Calculated properties

At the LAK on r²SCAN geometries level, an O atom (bonded to 1 In, 1 Ga and 1 Zn; 3.73 Å from the defect) at an O vacancy holding two H (charge +2; as one H on metal and a hydroxyl; the missing O was bonded to 2 In, 1 Ga and 1 Zn; nearest metals Ga at 2.0 Å, In at 2.2 Å, Zn at 2.5 Å, In at 2.5 Å and Zn at 3.2 Å) in amorphous InGaZnO4 (a-InGaZnO4) (remark: such values missed their lab check; a learned potential made the glass) shows a C_Q (e²qQ/h) of ¹⁷O of 4.05 MHz.
At the HSE06 on r²SCAN geometries level, an O atom (bonded to 2 In, 1 Ga and 1 Zn; to 1 In, 1 Ga and 1 Zn without the defect; 3.12 Å from the defect) at an O vacancy (charge +2; the missing O was bonded to 2 In and 2 Zn; nearest metals Zn at 1.8 Å, In at 2.3 Å, Zn at 2.9 Å, In at 2.9 Å and Zn at 3.2 Å) in amorphous 2:1:2 indium-gallium-zinc oxide (remark: such values missed their lab check; a learned potential made the glass) shows a C_Q (e²qQ/h) of ¹⁷O of 2.52 MHz.
According to DFT-r2SCAN, an O atom (bonded to 2 In, 1 Ga and 1 Zn; 3.70 Å from the defect) at interstitial H (charge -1; as a hydroxyl; nearest metals Zn at 2.5 Å, In at 2.6 Å, Zn at 2.6 Å, Zn at 2.9 Å and Zn at 3.0 Å) in amorphous 1:1:2 indium-gallium-zinc oxide (remark: such values missed their lab check; a learned potential made the glass; it may ionize in a larger cell; metals trap two of the electrons, and in HSE06 such forms are almost never as stable as charge +1; includes a lasting rearrangement of the glass; the sign means little, as η is near 1) has a C_Q (e²qQ/h) of ¹⁷O of 2.86 MHz and an electric field gradient asymmetry parameter of 0.95.
According to HSE06 on r²SCAN geometries, an O atom (bonded to 1 In and 3 Zn; 3.15 Å from the defect) at interstitial H (charge +1; as a hydroxyl; nearest metals Zn at 2.5 Å, Zn at 2.5 Å, Zn at 2.6 Å, Zn at 2.7 Å and Zn at 2.8 Å) in amorphous indium-zinc oxide (1:5 In:Zn) (remark: such values missed their lab check; a learned potential made the glass; includes a lasting rearrangement of the glass) has a C_Q (e²qQ/h) of ¹⁷O of 2.65 MHz.
According to DFT-r2SCAN, an O atom (bonded to 3 In and 1 Ga at 1.85 to 2.24 Å) in amorphous indium-gallium oxide (1:1 In:Ga) (sample 1, generated by quenching, no defect introduced) (remark: such values missed their lab check; a learned potential made the glass) has a C_Q (e²qQ/h) of ¹⁷O of 4.57 MHz and an electric field gradient asymmetry parameter of 0.38.
At the HSE06 on r²SCAN geometries level, an O atom (bonded to 4 In; 3.25 Å from the defect) at interstitial H (charge -1; as a hydroxyl; nearest metals In at 2.4 Å, In at 2.6 Å, In at 2.7 Å, In at 2.8 Å and Ga at 3.1 Å) in amorphous indium-gallium oxide (2:1 In:Ga) (remark: such values missed their lab check; a learned potential made the glass; metals trap two of the electrons, and in HSE06 such forms are almost never as stable as charge +1) shows a C_Q (e²qQ/h) of ¹⁷O of -2.45 MHz.
According to DFT-r2SCAN, an O atom (bonded to 3 In; 3.83 Å from the defect) at interstitial H (charge -1; as H on metal; nearest metals In at 1.9 Å, In at 2.0 Å, Ga at 2.6 Å, Ga at 3.1 Å and In at 3.1 Å) in amorphous In-Ga-Zn oxide (In:Ga:Zn = 2:2:1) (remark: such values missed their lab check; a learned potential made the glass; usually not the lowest form at this charge) has a C_Q (e²qQ/h) of ¹⁷O of 3.46 MHz and an electric field gradient asymmetry parameter of 0.18.
At the LAK on r²SCAN geometries level, an O atom (bonded to 2 In and 1 Ga at 1.89 to 2.13 Å) in amorphous 2:3:1 indium-gallium-zinc oxide (sample 1, generated by quenching, no defect introduced) (remark: such values missed their lab check; a learned potential made the glass) shows a C_Q (e²qQ/h) of ¹⁷O of 4.68 MHz.